Computed values

r2SCAN+SOC gives Ga replacing Sc (GaSc) in rock-salt scandium monosulfide (1-in-16 replacement) a density of states within about 0.4 eV of the Fermi energy of 0.481 states/eV per atom. r2SCAN+SOC gives B replacing C (BC) (site 2 of 4) in rhombohedral MoNb4Ta2C7 in R-3m, No. 166 (4.76% B substitution) a density of states within about 0.4 eV of the Fermi energy of 0.375 states/eV per atom. rVV10 gives monoclinic TiZrTe4 in P2/m, No. 10 a density of states within about 0.4 eV of the Fermi energy of 0.493 states/eV per atom. PBEsol predicts that O replacing C (OC) in hexagonal Ga2Mo2C in P63/mmc, No. 194 (12.5% O substitution) has a density of states within about 0.4 eV of the Fermi energy of 0.419 states/eV per atom. PBEsol predicts that hexagonal Co3Rh3MoTa in P-6m2, No. 187 has a density of states within about 0.4 eV of the Fermi energy of 0.860 states/eV per atom, a spin polarization ratio near the Fermi energy of -1.04 % and a largest local magnetic moment (spin contribution) of 0.273 μ_B. r2SCAN+SOC predicts that Ga replacing Si (GaSi) (9-fold site) in hexagonal Rh6BaSi4 in P-6m2, No. 187 (1-in-12 replacement) has a density of states within about 0.4 eV of the Fermi energy of 0.370 states/eV per atom. WC predicts that Ga replacing Si (GaSi) (next to 1 Hf, 3 Ni, 1 Si and 4 Zr) in monoclinic Ni2ZrHf2Si3 in C2/m, No. 12 (8.33% Ga substitution) has a density of states within about 0.4 eV of the Fermi energy of 0.567 states/eV per atom. PBEsol gives monoclinic Al4Co4NbTaTi2 in Cm, No. 8 a density of states within about 0.4 eV of the Fermi energy of 0.685 states/eV per atom and an energy of mixing ΔE_mix (reference states: TiTaCo2Al2 and TiNbCo2Al2, both in space group Amm2) of -0.361 meV atom⁻¹. r2SCAN predicts that C replacing N (CN) (next to 6 Ti) in trigonal SnTiScN in P-3m1, No. 164 (1-in-8 replacement) has a density of states within about 0.4 eV of the Fermi energy of 0.477 states/eV per atom. PBEsol predicts that monoclinic NbTa7C4 in Pm, No. 6 has a density of states within about 0.4 eV of the Fermi energy of 0.280 states/eV per atom, a GH of 153.4 GPa, a polycrystalline Young's modulus (Hill) of 387.1 GPa, a maximum zone-centre vibrational frequency of the computational cell of 706.5 1/cm, an energy of mixing ΔE_mix (reference states: Nb2C and Ta2C, both in space group Pnma) of 2.261 meV atom⁻¹ and a Poisson's ratio from the Hill-averaged bulk and shear moduli of 0.262. r2SCAN predicts that neutral antisite Pd on the Au sublattice (PdAu) (site 2 of 2) in hexagonal SnAu6Pd in P-6m2, No. 187 (24-atom supercell) has a density of states within about 0.4 eV of the Fermi energy of 0.335 states/eV per atom. r2SCAN-L gives S substituting for N (next to 3 Mo and 3 V) in TiVMo2N4 in P-6m2 (1 in 16) a density of states within about 0.4 eV of the Fermi energy of 0.416 states/eV per atom. rVV10 predicts that O replacing Se (OSe) (site 3 of 4) in hexagonal tantalum diselenide in P-6m2, No. 187 (3.12% O substitution) has a density of states within about 0.4 eV of the Fermi energy of 0.667 states/eV per atom. r2SCAN predicts that I replacing Te (ITe) (site 2 of 2) in orthorhombic Sc4GeTe3 in Cmmm, No. 65 (1-in-12 replacement) has a density of states within about 0.4 eV of the Fermi energy of 0.516 states/eV per atom. PBEsol gives a neutral Cu vacancy defect (VCu) (site 1 of 2) in rhombohedral Cu2NiSr in R3m, No. 160 (32-atom supercell) a density of states within about 0.4 eV of the Fermi energy of 0.541 states/eV per atom. SOGGA11 gives a neutral Zr vacancy defect (VZr) (next to 12 Zr) in tetragonal AgAuZr6 in I4/mmm, No. 139 (32-atom supercell) a density of states within about 0.4 eV of the Fermi energy of 0.989 states/eV per atom. N12 predicts that Au5SiSb in P4/mmm has a density of states within about 0.4 eV of the Fermi energy of 0.275 states/eV per atom. HSE06 predicts that F replacing N (FN) (site 4 of 4) in monoclinic Zr7HfN8 in C2/m, No. 12 (1-in-24 replacement) has a density of states within about 0.4 eV of the Fermi energy of 0.285 states/eV per atom. GAM gives Ni6AlTe2 in Cm a density of states within about 0.4 eV of the Fermi energy of 0.750 states/eV per atom. HISS gives neutral N at an interstitial site (N_i) in hexagonal InSc4C2S in P-6m2, No. 187 (32-atom supercell) a density of states within about 0.4 eV of the Fermi energy of 0.181 states/eV per atom. r2SCAN predicts that Ga substituting for Cu (site 2 of 3) in η2-AlCu in C2/m (6.67% Ga) has a density of states within about 0.4 eV of the Fermi energy of 0.212 states/eV per atom. HSE06 predicts that Ta replacing Ni (TaNi) in rhombohedral nickel carbide in R-3c, No. 167 (4.17% Ta substitution) has a density of states within about 0.4 eV of the Fermi energy of 0.326 states/eV per atom. PBEsol gives rhombohedral AlNdH6 in R-3m, No. 166 a density of states within about 0.4 eV of the Fermi energy of 0.678 states/eV per atom, a spin polarization ratio near the Fermi energy of 99.99 % and a largest local magnetic moment (spin contribution) of 2.851 μ_B. HSE06 predicts that SrAuSi in P3m1 has a density of states within about 0.4 eV of the Fermi energy of 0.445 states/eV per atom. PBEsol predicts that tetragonal Ag4Sr in I4/mmm, No. 139 has a density of states within about 0.4 eV of the Fermi energy of 0.360 states/eV per atom. LDA predicts that PtPd9Au2 in P4/mmm has a density of states within about 0.4 eV of the Fermi energy of 1.534 states/eV per atom. r2SCAN gives tetragonal AgCu2Au in P4/mmm, No. 123 a density of states within about 0.4 eV of the Fermi energy of 0.274 states/eV per atom. PBEsol gives a neutral C vacancy defect (VC) (site 3 of 3) in monoclinic Zr2Hf6C3N5 in Cm, No. 8 (48-atom supercell) a density of states within about 0.4 eV of the Fermi energy of 0.267 states/eV per atom. r2SCAN+D3(BJ)-ATM+SOC predicts that Ta replacing vanadium (Ta_V) (next to 8 Mo and 6 V) in orthorhombic MoV in Pmmn, No. 59 (12.5% Ta substitution) has a density of states within about 0.4 eV of the Fermi energy of 0.834 states/eV per atom. PBEsol gives a neutral Si-on-Ga antisite in PtGaSi in F-43m (48-atom cell) (remark: doubtful) a density of states within about 0.4 eV of the Fermi energy of 0.370 states/eV per atom. r2SCAN+SOC gives Sb substituting for Sn in SrIr2GaSn in Cmme (1 in 6) a density of states within about 0.4 eV of the Fermi energy of 0.441 states/eV per atom. mBEEF predicts that ScCu9Al2 in C2/m has a density of states within about 0.4 eV of the Fermi energy of 0.445 states/eV per atom.